a shorted capacitor of monoclinic (P21/c) Hf0.5Zr0.5O2 (001) between W(110) electrodes, 8 cation planes thick, ordered alloy, clamped to the polar phase's lattice, twofold axis a along the polar phase's long axis, bcc W strained to fit the film, abrupt single-domain model | RPBE on r2SCAN+rVV10 geometries (remark: the same calculation in HSE06 missed its lab check) | n-type Schottky barrier height Φ_Bn (mean of the two interfaces) 0.93 eV | valence band offset to the electrode Fermi level, averaged over both interfaces 2.99 eV
wurtzite Al0.67Sc0.33N(0001) capacitor with Re(0001) electrodes under short-circuit boundary conditions, 8-cation-layer film, minority cations ordered in zigzag chains, hcp-Re electrodes strained to the film lattice, monodomain model with sharp interfaces | TASK on r2SCAN+rVV10 geometries (remark: the same calculation in HSE06 missed its lab check) | electron Schottky barrier height with polarization pointing away from the interface 1.58 eV | electron injection barrier at the electrode to which the polarization points 1.66 eV | p-type Schottky barrier with polarisation pointing away from the interface 2.39 eV | Φ_p (P pointing toward the interface) 2.31 eV
wurtzite-phase GaN (0001) layer between two grounded N-terminated WN (0001) contacts, thickness = 8 cation planes, misfit strain applied to the NiAs-type WN electrodes, abrupt interfaces and a single domain assumed | RPBE on r2SCAN+rVV10 geometries (remark: the same calculation in HSE06 missed its lab check; an electrode reconstructed; in GaN, electron barriers came out too high and hole barriers too low) | electron Schottky barrier height with polarization pointing away from the interface 1.33 eV | electron injection barrier at the electrode to which the polarization points 1.39 eV | p-type Schottky barrier with polarisation pointing away from the interface 0.69 eV | Φ_p (P pointing toward the interface) 0.64 eV
short-circuited Al(001)/BaTiO3(001)/Al(001) capacitor with a tetragonal P4mm film, 17 cation planes thick, ending in BaO, fcc Al strained to fit the film, abrupt single-domain model | HSE06 band edges on the r2SCAN+rVV10 line-up (remark: this method missed its lab check; an electrode reconstructed; sensitive to spin; carriers spilled into the film in r2SCAN+rVV10, so barriers and fields reflect a pinned band edge, not the interface; rough, as the potential in the film isn't linear) | electron Schottky barrier height with polarization pointing away from the interface 0.01 eV | electron injection barrier at the electrode to which the polarization points -0.01 eV | p-type Schottky barrier with polarisation pointing away from the interface 3.27 eV | Φ_p (P pointing toward the interface) 3.29 eV
ferroelectric orthorhombic (Pca2_1) Hf0.5Zr0.5O2(111) sandwiched between short-circuited Mo(111) electrodes, 6 cation monolayers, no alloy disorder, single-domain state, abrupt contacts to bcc Mo strained onto the film, P defined relative to centrosymmetric cubic fluorite | TASK on r2SCAN+rVV10 geometries (remark: the same calculation in HSE06 missed its lab check; the electrode is strained by up to 7.2%) | electron Schottky barrier height with polarization pointing away from the interface 1.12 eV | electron injection barrier at the electrode to which the polarization points 1.49 eV | p-type Schottky barrier with polarisation pointing away from the interface 4.22 eV | Φ_p (P pointing toward the interface) 3.85 eV
short-circuited Ag(001)/BaTiO3(001)/Ag(001) capacitor with a tetragonal P4mm film, 16 cation planes thick, ending in TiO2 below and BaO above, fcc Ag strained to fit the film, abrupt single-domain model, polarized toward the top interface | TASK on r2SCAN+rVV10 geometries (remark: the same calculation in HSE06 missed its lab check; carriers spilled into the film in r2SCAN+rVV10, so barriers and fields reflect a pinned band edge, not the interface) | electron Schottky barrier height with polarization pointing away from the interface -0.06 eV | electron injection barrier at the electrode to which the polarization points -0.08 eV | p-type Schottky barrier with polarisation pointing away from the interface 2.68 eV | Φ_p (P pointing toward the interface) 2.70 eV
a shorted capacitor of polar (Pca21) Hf0.5Zr0.5O2 (111) between Ru(0001) electrodes, 6 cation planes thick, ordered alloy, hcp Ru strained to fit the film, abrupt single-domain model, polarization counted from cubic fluorite | RPBE on r2SCAN+rVV10 geometries (remark: the same calculation in HSE06 missed its lab check) | electron Schottky barrier height with polarization pointing away from the interface 1.62 eV | electron injection barrier at the electrode to which the polarization points 1.81 eV | p-type Schottky barrier with polarisation pointing away from the interface 2.51 eV | Φ_p (P pointing toward the interface) 2.32 eV
a shorted capacitor of tetragonal (P4mm) BaTiO3 (001) between RuO2-ended SrRuO3(001) electrodes, 17 cation planes thick, ending in BaO, cubic perovskite SrRuO3 strained to fit the film, abrupt single-domain model, with Pb in place of all the outermost cations at its top interface, polarized toward the top interface | PBEsol on r2SCAN+rVV10 geometries (remark: the same calculation in HSE06 missed its lab check; sensitive to spin; a band edge may be pinned at the Fermi level) | electron Schottky barrier height with polarization pointing away from the interface 0.79 eV | electron injection barrier at the electrode to which the polarization points 0.13 eV | p-type Schottky barrier with polarisation pointing away from the interface 1.01 eV | Φ_p (P pointing toward the interface) 1.68 eV
shorted capacitor of polar (Pca21) Hf0.5Zr0.5O2 (001) on Ti-ended TiN(111) and under W(110), 8 cation planes thick, ordered alloy, rock-salt TiN and bcc W strained to fit the film, abrupt single-domain model, polarization counted from cubic fluorite, polarized toward the top interface | HSE06 band edges on the r2SCAN+rVV10 line-up (remark: this method missed its lab check) | electron Schottky barrier height with polarization pointing away from the interface 1.55 eV | electron injection barrier at the electrode to which the polarization points 2.30 eV | p-type Schottky barrier with polarisation pointing away from the interface 4.24 eV | Φ_p (P pointing toward the interface) 3.49 eV
short-circuited Pt(001)/BaTiO3(001)/Pt(001) capacitor with a tetragonal P4mm film, 17 cation layers, TiO2-terminated, -1% biaxial strain, fcc Pt strained to match the film, abrupt interfaces, single domain | HSE06 band edges on the r2SCAN+rVV10 line-up (remark: this method missed its lab check; sensitive to the k-mesh; carriers spilled into the film in r2SCAN+rVV10, so barriers and fields reflect a pinned band edge, not the interface) | electron Schottky barrier height with polarization pointing away from the interface 0.86 eV | electron injection barrier at the electrode to which the polarization points 0.08 eV | p-type Schottky barrier with polarisation pointing away from the interface 2.50 eV | Φ_p (P pointing toward the interface) 3.27 eV
a shorted capacitor of tetragonal (P4mm) BaTiO3 (001) between VN(001) electrodes, 17 cation planes thick, ending in TiO2, rock-salt VN strained to fit the film, abrupt single-domain model | RPBE on r2SCAN+rVV10 geometries (remark: the same calculation in HSE06 missed its lab check; carriers spilled into the film in r2SCAN+rVV10, so barriers and fields reflect a pinned band edge, not the interface) | electron Schottky barrier height with polarization pointing away from the interface -0.11 eV | electron injection barrier at the electrode to which the polarization points -0.22 eV | p-type Schottky barrier with polarisation pointing away from the interface 2.02 eV | Φ_p (P pointing toward the interface) 2.12 eV
short-circuited VN(111)/HfO2(001)/VN(111) capacitor with a polar Pca2_1 film and N-terminated electrodes, 8 cation layers, rock-salt VN strained to match the film, abrupt interfaces, single domain, polarization referenced to cubic fluorite | PBEsol with a finer k-mesh on r2SCAN+rVV10 geometries (remark: the same calculation in HSE06 missed its lab check; an electrode reconstructed) | electron Schottky barrier height with polarization pointing away from the interface 2.24 eV | electron injection barrier at the electrode to which the polarization points 3.69 eV | p-type Schottky barrier with polarisation pointing away from the interface 2.25 eV | Φ_p (P pointing toward the interface) 0.80 eV
(001)-oriented polar orthorhombic HfO2 (space group Pca2_1) between short-circuited (0001)-oriented titanium electrodes, thickness 8 cation layers, hcp-Ti strained to the film's in-plane lattice, single domain, abrupt interfaces, cubic fluorite as the polarization reference | r2SCAN+rVV10 (remark: the same calculation in HSE06 missed its lab check) | electron Schottky barrier height with polarization pointing away from the interface 1.13 eV | electron injection barrier at the electrode to which the polarization points 0.78 eV | p-type Schottky barrier with polarisation pointing away from the interface 3.83 eV | Φ_p (P pointing toward the interface) 4.17 eV
wurtzite-phase ZnO (0001) layer between two grounded Ta-terminated TaN (111) contacts, single-domain model, film thickness of 8 cation planes, TaN (rock salt) epitaxially strained to the film | HSE06 band edges on the r2SCAN+rVV10 line-up (remark: this method missed its lab check; an interface reacted; sensitive to the k-mesh; carriers spilled into the film in r2SCAN+rVV10, so barriers and fields reflect a pinned band edge, not the interface) | electron Schottky barrier height with polarization pointing away from the interface 0.30 eV | electron injection barrier at the electrode to which the polarization points 0.30 eV | p-type Schottky barrier with polarisation pointing away from the interface 2.26 eV | Φ_p (P pointing toward the interface) 2.25 eV
short-circuited RuAl(110)/ZrO2(001)/RuAl(110) capacitor with a ferroelectric Pca2_1 film, 8 cation monolayers, single-domain state, abrupt contacts to CsCl-type RuAl strained onto the film, P defined relative to centrosymmetric cubic fluorite | RPBE on r2SCAN+rVV10 geometries (remark: the same calculation in HSE06 missed its lab check) | electron Schottky barrier height with polarization pointing away from the interface 1.39 eV | electron injection barrier at the electrode to which the polarization points 1.57 eV | p-type Schottky barrier with polarisation pointing away from the interface 2.55 eV | Φ_p (P pointing toward the interface) 2.37 eV
short-circuited WN(0001)/HfO2(111)/WN(0001) capacitor with a polar Pca2_1 film and W-terminated electrodes, 6 cation monolayers, single-domain state, abrupt contacts to NiAs-type WN strained onto the film, P defined relative to centrosymmetric cubic fluorite | TASK on r2SCAN+rVV10 geometries (remark: the same calculation in HSE06 missed its lab check; the electrode is strained by up to 5.0%) | electron Schottky barrier height with polarization pointing away from the interface 2.09 eV | electron injection barrier at the electrode to which the polarization points 2.86 eV | p-type Schottky barrier with polarisation pointing away from the interface 3.72 eV | Φ_p (P pointing toward the interface) 2.95 eV
wurtzite-phase AlN(0001) layer between two nickel (110) contacts held at the same potential, film thickness 8 cation planes, face-centered cubic nickel strained in-plane to match the film, atomically sharp interfaces, single-domain state | HSE06 band edges on the r2SCAN+rVV10 line-up (remark: this method missed its lab check) | electron Schottky barrier height with polarization pointing away from the interface 3.49 eV | electron injection barrier at the electrode to which the polarization points 2.81 eV | p-type Schottky barrier with polarisation pointing away from the interface 2.17 eV | Φ_p (P pointing toward the interface) 2.84 eV
tetragonal KNbO3(001) film (space group P4mm) between two short-circuited SrO-terminated SrNbO3(001) electrodes, abrupt interfaces, cubic-phase perovskite SrNbO3 strained to match a single-domain, NbO2-terminated film of 17 cation planes | LDA on r2SCAN+rVV10 geometries (remark: the same calculation in HSE06 missed its lab check; sensitive to the k-mesh; carriers spilled into the film in r2SCAN+rVV10, so barriers and fields reflect a pinned band edge, not the interface; rough, as the potential in the film isn't linear) | electron Schottky barrier height with polarization pointing away from the interface -0.52 eV | electron injection barrier at the electrode to which the polarization points -0.42 eV | p-type Schottky barrier with polarisation pointing away from the interface 2.02 eV | Φ_p (P pointing toward the interface) 1.92 eV
a shorted capacitor of wurtzite Al0.75Sc0.25N (0001) between Mo(110) electrodes, 8 cation planes thick, ordered alloy with zigzag chains of the rarer cation, bcc Mo strained to fit the film, abrupt single-domain model | RPBE on r2SCAN+rVV10 geometries (remark: the same calculation in HSE06 missed its lab check; the electrode is strained by up to 6.3%) | electron Schottky barrier height with polarization pointing away from the interface 1.28 eV | electron injection barrier at the electrode to which the polarization points 2.03 eV | p-type Schottky barrier with polarisation pointing away from the interface 2.53 eV | Φ_p (P pointing toward the interface) 1.78 eV
wurtzite-phase GaN(0001) layer between two palladium (111) contacts held at the same potential, film thickness 8 cation planes, face-centered cubic palladium strained in-plane to match the film, atomically sharp interfaces, single-domain state | r2SCAN+rVV10 (remark: the same calculation in HSE06 missed its lab check; in GaN, electron barriers came out too high and hole barriers too low) | electron Schottky barrier height with polarization pointing away from the interface 1.52 eV | electron injection barrier at the electrode to which the polarization points 1.30 eV | p-type Schottky barrier with polarisation pointing away from the interface 0.81 eV | Φ_p (P pointing toward the interface) 1.03 eV
wurtzite-phase Al0.67Sc0.33N(0001) layer between two aluminum (111) contacts held at the same potential, 8 cation planes thick, ordered alloy with zigzag chains of the rarer cation, fcc Al strained to fit the film, abrupt single-domain model, with 1/3 N removed and 1/3 O added for each outermost cation at its top interface, polarized away from the top interface | LDA on r2SCAN+rVV10 geometries (remark: the same calculation in HSE06 missed its lab check) | electron Schottky barrier height with polarization pointing away from the interface 0.56 eV | electron injection barrier at the electrode to which the polarization points 0.79 eV | p-type Schottky barrier with polarisation pointing away from the interface 2.23 eV | Φ_p (P pointing toward the interface) 2.01 eV
wurtzite-phase Al0.67Sc0.33N (0001) layer between two grounded Ti-terminated TiN (111) contacts, 6 cation layers thick, ordered alloy with minority cations in zigzag chains, rock-salt TiN strained to match the film, abrupt interfaces, single domain | HSE06 band edges on the r2SCAN+rVV10 line-up (remark: this method missed its lab check; the electrode is strained by up to 5.6%; the film is so thin that its interfaces distort its middle) | electron Schottky barrier height with polarization pointing away from the interface 0.74 eV | electron injection barrier at the electrode to which the polarization points 2.12 eV | p-type Schottky barrier with polarisation pointing away from the interface 3.42 eV | Φ_p (P pointing toward the interface) 2.04 eV
tetragonal KNbO3(001) film (space group P4mm) between two short-circuited SrO-terminated SrMoO3(001) electrodes, abrupt interfaces, cubic-phase perovskite SrMoO3 strained to match a single-domain, NbO2-terminated film of 17 cation planes | PBEsol on r2SCAN+rVV10 geometries (remark: the same calculation in HSE06 missed its lab check; sensitive to the k-mesh; carriers spilled into the film in r2SCAN+rVV10, so barriers and fields reflect a pinned band edge, not the interface; rough, as the potential in the film isn't linear) | electron Schottky barrier height with polarization pointing away from the interface -0.41 eV | electron injection barrier at the electrode to which the polarization points -0.41 eV | p-type Schottky barrier with polarisation pointing away from the interface 1.93 eV | Φ_p (P pointing toward the interface) 1.94 eV
short-circuited RhAl(110)/HfO2(001)/RhAl(110) capacitor with a ferroelectric Pca2_1 film, 8 cation monolayers, single-domain state, abrupt contacts to CsCl-type RhAl strained onto the film, P defined relative to centrosymmetric cubic fluorite | LDA on r2SCAN+rVV10 geometries (remark: the same calculation in HSE06 missed its lab check) | electron Schottky barrier height with polarization pointing away from the interface 1.68 eV | electron injection barrier at the electrode to which the polarization points 2.01 eV | p-type Schottky barrier with polarisation pointing away from the interface 2.66 eV | Φ_p (P pointing toward the interface) 2.32 eV